Computed values

Rh(acac)(cod)–purge–N2H4–purge sequence for thermal ALD of Rh on Rh(100), doses: 10 Pa for 2 s then 100 Pa for 10 s, with 5 s purges, acac: acetylacetonate, cod: 1,5-cyclooctadiene by a mean-field microkinetic model on RPBE//rev-vdW-DF2 (worse than guessing on published processes) (remark: this model missed its lab check; the model has no sink for the precursor's carbon, so any that stays limits growth; no growth of Rh; that may be false, as this functional puts deposition too far uphill) => net number of Rh atoms deposited per unit area per cycle at 100 °C 0.00 atoms/nm², net number of Rh atoms deposited per unit area per cycle at 200 °C 0.00 atoms/nm², net number of Rh atoms deposited per unit area per cycle at 300 °C 0.00 atoms/nm², net number of Rh atoms deposited per unit area per cycle at 400 °C 0.0060 atoms/nm²
thermal ALD of RhAl on Al/Rh-terminated RhAl(110) from Rh(C2H4)2Cp, then AlCl3, then H2, doses: 10 Pa for 2 s then 100 Pa for 10 s then 100 Pa for 10 s, with 5 s purges by a mean-field microkinetic model on rev-vdW-DF2 (worse than guessing on published processes) (remark: this model missed its lab check; the model has no sink for the precursor's carbon, so any that stays limits growth; self-limited growth, off the film's composition; not yet steady) => net number of Rh atoms deposited per unit area per cycle at 100 °C 0.49 atoms/nm²